Calculated properties

compound  space group  system  method  remark  typical Ca–Ca NN distance [Å]  typical nearest-neighbor distance from Ca to Al [Å]  typical Al–Al NN distance [Å]
Al2Ca  Fd-3m, no. 227  anti-site disordering, long-range order parameter 0.01, where 1 is ordered and 0 random  PBEsol  the lattice partly rebuilt itself on relaxing; a cell changed shape, which a film might not allow  3.50  3.06  2.66